the study of a defect in HSE06 (with r2SCAN's lattice and size correction) predicts that an interstitial H atom in gurimite (Ba3V2O8) has a defect's donor level by HSE06, below the conduction-band bottom of 1.81 eV, a defect's acceptor level by HSE06, above the valence-band top of 4.88 eV, a defect's deepest level by HSE06, from the nearer band edge of 1.81 eV and a formation energy of interstitial H⁺ at the valence-band top, from H2 gas, by HSE06 of -2.41 eV. vdW-DF-cx gives ZnHPTeO6 (space group No. 4) a calculated band gap of 3.5 eV. r2SCAN meta-GGA gives SrLa3AlN3 (space group I4mm) (remark: the magnetic order is undecided) a net moment of 0.1 μB/atom. r2SCAN meta-GGA predicts that Hg4Zr11N10 (space group No. 166) has a calculated band gap of 0.0 eV. r2SCAN+rVV10 gives Sr3SnSe2S2 (space group No. 8) a bulk modulus of 43 GPa. HSE06 hybrid DFT predicts that Be3Al4As4Te3 (space group No. 173) has a net moment of 0.0 μB/atom. r2SCAN meta-GGA gives a neutral Mg monovacancy in Mg9PtSi10P20 (space group No. 82) a change of the net moment by a vacancy of 0.01 μB. r2SCAN meta-GGA gives the (21-30) surface of Zn3BN3 (space group No. 194) a surface energy of 1.1 J/m2.